With r2SCAN+rVV10 with HSE06 band edges, we obtain for Pnma CaSnO3(010) on I-42d CuGaS2(101) a valence band offset E<sub>v</sub>(CaSnO<sub>3</sub>) − E<sub>v</sub>(CuGaS<sub>2</sub>) of -2.46 eV and a conduction band offset E<sub>c</sub>(CaSnO<sub>3</sub>) − E<sub>c</sub>(CuGaS<sub>2</sub>) of -0.432 eV.

With r2SCAN+rVV10 with HSE06 band edges, we obtain for cubic TiNiSn(110) contacted by cubic Nb(110) (remark: this method failed a lab check: a barrier's change between two metals on one substrate) an n-type Schottky barrier height of 0.0742 eV and a p-type Schottky barrier height of 0.521 eV.

Calculations on Fm-3m KBr(100) on Pca21 HfO2(100) with r2SCAN+rVV10 with HSE06 band edges yield a valence band offset E<sub>v</sub>(KBr) − E<sub>v</sub>(HfO<sub>2</sub>) of 1.03 eV and a conduction band offset E<sub>c</sub>(KBr) − E<sub>c</sub>(HfO<sub>2</sub>) of 0.503 eV.

With r2SCAN+rVV10 with HSE06 band edges, we obtain for rhombohedral CaPtF<sub>6</sub>(01-12) contacted by hexagonal YCo<sub>5</sub>(10-10) (remark: this method failed a lab check: a barrier's change between two metals on one substrate) an n-type Schottky barrier height of 1.53 eV and a p-type Schottky barrier height of 3.11 eV.

Calculations on half-Heusler ScNiSb (F-43m) with DFT (r2SCAN) yield an atomic volume of 19 A^3/atom.

With r2SCAN+rVV10 with HSE06 band edges, we obtain for trigonal Ba<sub>3</sub>MgNb<sub>2</sub>O<sub>9</sub>(0001) on a cubic KMnF<sub>3</sub>(111) substrate a valence band offset E<sub>v</sub>(Ba<sub>3</sub>MgNb<sub>2</sub>O<sub>9</sub>) − E<sub>v</sub>(KMnF<sub>3</sub>) of -0.0276 eV and a conduction band offset E<sub>c</sub>(Ba<sub>3</sub>MgNb<sub>2</sub>O<sub>9</sub>) − E<sub>c</sub>(KMnF<sub>3</sub>) of -0.846 eV.

With r2SCAN+rVV10 with HSE06 band edges, we obtain for Fm-3m Rh(111) on Fm-3m Rb2TeCl6(111) (remark: this method failed a lab check: a barrier's change between two metals on one substrate) an n-type Schottky barrier height of 1.84 eV and a p-type Schottky barrier height of 1.24 eV.

With r2SCAN+rVV10, we obtain for an orthorhombic K<sub>2</sub>Se<sub>3</sub>(010)/tetragonal BaMoO<sub>4</sub>(112) junction a work per unit area to separate the interface into two free surfaces of 0.486 J/m^2, a shortest interatomic distance across the interface of 2.67 Å and an interfacial dipole shift of -1.14 eV.

With r2SCAN+rVV10, we obtain for SnGa<sub>2</sub>MgN<sub>4</sub> (No. 121) a B<sub>0</sub> of 166 GPa.

Calculations on a monoclinic Y<sub>2</sub>SiO<sub>5</sub>(20-1)/trigonal ZrS<sub>2</sub>(0001) junction with r2SCAN+rVV10 yield a work per unit area to separate the interface into two free surfaces of 0.755 J/m^2, a shortest interatomic distance across the interface of 1.96 Å and an interfacial dipole shift of -1.12 eV.

Calculations on the a-Ta<sub>0.8</sub>La<sub>0.2</sub>O<sub>2.3</sub>/4H-SiC interface with r2SCAN with hybrid band edges (remark: a learned potential made the glass; this method failed a lab check: barrier for electrons) yield a conduction-band offset ΔE<sub>c</sub> (Ta<sub>0.8</sub>La<sub>0.2</sub>O<sub>2.3</sub> relative to 4H-SiC) of 0.462 eV.

Calculations on In0.4375Ga0.5625P/In0.375Ga0.625As0.375P0.625 on In0.4375Ga0.5625P(001) with HSE06 + spin-orbit coupling yield a conduction band offset E<sub>c</sub>(In<sub>0.375</sub>Ga<sub>0.625</sub>As<sub>0.375</sub>P<sub>0.625</sub>) − E<sub>c</sub>(In<sub>0.4375</sub>Ga<sub>0.5625</sub>P) of -0.167 eV, a valence band offset E<sub>v</sub>(In<sub>0.4375</sub>Ga<sub>0.5625</sub>P) − E<sub>v</sub>(In<sub>0.375</sub>Ga<sub>0.625</sub>As<sub>0.375</sub>P<sub>0.625</sub>) of -0.254 eV, a calculated bandgap of In<sub>0.4375</sub>Ga<sub>0.5625</sub>P of 1.99 eV and a calculated bandgap of In<sub>0.375</sub>Ga<sub>0.625</sub>As<sub>0.375</sub>P<sub>0.625</sub> of 1.57 eV.

Calculations on Pmc21 AlGaN2(100) [wurtzite (11-20)] on F-43m BN(110) with r2SCAN+rVV10 with HSE06 band edges yield a valence band offset E<sub>v</sub>(AlGaN<sub>2</sub>) − E<sub>v</sub>(BN) of 0.271 eV and a conduction band offset E<sub>c</sub>(AlGaN<sub>2</sub>) − E<sub>c</sub>(BN) of -1.13 eV.

With r2SCAN+rVV10, we obtain for P63/mmc Ti(0001) on Pm-3m MgPd(111) a work per unit area to separate the interface into two free surfaces of 3.58 J/m^2, a shortest interatomic distance across the interface of 2.46 Å and a ΔΦ (Ti relative to MgPd) of 0.278 eV.

With r2SCAN+rVV10 with HSE06 band edges, we obtain for orthorhombic Cs<sub>2</sub>S<sub>3</sub>(110) on a tetragonal CuGaSe<sub>2</sub>(101) substrate a valence band offset E<sub>v</sub>(Cs<sub>2</sub>S<sub>3</sub>) − E<sub>v</sub>(CuGaSe<sub>2</sub>) of 0.404 eV and a conduction band offset E<sub>c</sub>(Cs<sub>2</sub>S<sub>3</sub>) − E<sub>c</sub>(CuGaSe<sub>2</sub>) of 1.46 eV.

Calculations on rhombohedral LaCuO<sub>2</sub>(11-20) contacted by hexagonal NbSe<sub>2</sub>(0001) with r2SCAN+rVV10 with HSE06 band edges (remark: this method failed a lab check: a barrier's change between two metals on one substrate) yield an n-type Schottky barrier height of 2.98 eV and a p-type Schottky barrier height of 0.841 eV.